Calculated properties

We ran r²SCAN on the chalcopyrite CdSiAs2(102) surface (space group I-42d) and found that its surface energy γ is 0.65 J/m2. When the Pt2SiP2Se(010) surface (space group Pca2_1) (slab: large) is calculated with the study of adsorption in HSE06+D4 (starting from r2SCAN+rVV10's structures), the CO adsorption energy (HSE06+D4) is -1.38 eV. We ran r²SCAN on Zr4O6(OH)4·H2O (space group C2/c) and found that its net magnetic moment μ is 0.00 μB/atom. When the SnCdAg2Se2S2(110) surface (space group C2) is calculated with r2SCAN+rVV10, the surface energy γ is 0.45 J/m2. When Ni4Co12Y7 (space group P-43m) is calculated with a learned potential, on a structure that the potential relaxed and DFT didn't, the equilibrium volume V0 from ML force field relaxation only (no DFT relaxation) is 15.64 Å³/atom, the MLIP formation energy (MLIP-relaxed structure, no DFT relaxation) is -0.184 eV atom⁻¹ and the MLIP energy above competing phases (MLIP-relaxed structure, no DFT relaxation) is 72 meV atom⁻¹. When the SnNi4Ge(001) surface (space group P2_1/m) (treated as non-magnetic) is calculated with r²SCAN, the surface energy γ is 1.34 J/m2. When the Pt2Ba6Se(001) surface (space group C2/m) is calculated with r2SCAN+rVV10, the surface energy γ is 0.30 J/m2. When Zn3Hg3Se4S2 (space group P-4m2) is calculated with r2SCAN+rVV10, the E_form is -0.54 eV atom⁻¹. When W4HgS8 (space group R-3m) is calculated with HSE06, the theoretical band gap is 0.12 eV. When MgThSbN (space group R-3m) is calculated with r²SCAN, the bulk modulus B is 76 GPa. When RhMg2P (space group P6_3/mmc) is calculated with r²SCAN, the average volume per atom is 16.2 Å³/atom. We ran derived from HSE06, and from the study of doping limits (r2SCAN, against HSE06's band edges) on Li2MgSi2Te2Se4 (space group P1) and found that its energy span from the hole-doping limit to the electron-doping limit is 0.30 eV. We ran r²SCAN on the GaHf4Ge(211) surface (space group I422) and found that its surface energy γ is 2.03 J/m2. When In2MgTe4 (space group I-4) is calculated with r2SCAN+rVV10, the E_form is -0.61 eV atom⁻¹. We ran HSE06 on Na3GeTe3 (space group P2_1/c) and found that its theoretical Eg^dir is 2.06 eV and its theoretical band gap with SOC is 1.99 eV. When Au2NbTa (space group P4mm) is calculated with r²SCAN (remark: the magnetic order is undecided), the maximum local magnetic moment is 0.47 μ_B, the magnetization is 0.00 T, the modulus of the electron spin polarization P(EF) is 0.00 % and the ferromagnetic stabilization energy relative to the lowest competing magnetic order is -3 meV per magnetic atom. When Ga5CoCa (space group P4/mmm) is calculated with r²SCAN, the bulk modulus B is 78 GPa. When Y2Sr2O5 (space group Cmcm) is calculated with r²SCAN, the E_form is -3.45 eV atom⁻¹. When ThZn2K2Se3S2 (space group Cmcm) is calculated with r²SCAN, the bulk modulus B is 25 GPa. We ran r²SCAN on In2V2C (space group P-3m1) and found that its E_form is -0.24 eV atom⁻¹. We ran HSE06 on KGdC2O6 (space group R-3) and found that its theoretical band gap is 6.08 eV. We ran PBEsol on PbTi2B2 (space group P-6m2) and found that its E_form is -0.71 eV atom⁻¹. We ran r2SCAN+rVV10 on InCsS2 (space group I4/mcm) and found that its Wulff-averaged surface energy is 0.35 J/m2, its fractional area of the dominant set of symmetry-equivalent faces on the Wulff polyhedron is 42 %, its flatness of the Wulff polyhedron is 1, its degree of elongation of the equilibrium particle shape is 1.83, its Wulff crystal sphericity is 0.90 and its formation energy of a 5 nm nanoparticle is -1.067 eV atom⁻¹. We ran r²SCAN on the Hf15PdO32(1-31) surface (space group P1) (remark: may be polar) and found that its surface energy γ is 1.46 J/m2.